Computed values

Formula  Space group  Case  Functional  Result
ordered Mg₀.₅Zn₀.₅O  R-3m, no. 166  (0001) in-plane biaxial strain of +2%  CHGNet 0.3.0 (machine-learned potential)  strain energy per atom 6.687 meV/atom; average in-plane stress (tensile positive) 5.117 GPa
RuNiCu  P3m1, no. 156  -  DFT (LDA)  calculated bandgap 0.00 eV
Pb2CdAs2  Cmc21  +4.5% shear strain between [100] and [001]  PBE0@PBE  calculated bandgap 1.13 eV
TaNb₂C₃  Immm, no. 71  under biaxial strain of +1.5% in the (001) plane, other dimensions fixed  DFT (PBE)  calculated bandgap 0.00 eV